When NiPd4Hg3 (P4/mmm) is calculated with r2SCAN (remark: the magnetic order is undecided), the largest site-resolved magnetic moment is 1.12 μ_B, the saturation magnetisation μ_0M_s is 0.00 T, the absolute value of the spin polarization at E_F is 0.00 % and the energy of the lowest non-ferromagnetic order relative to the ferromagnetic state is -2.1 meV per magnetic atom.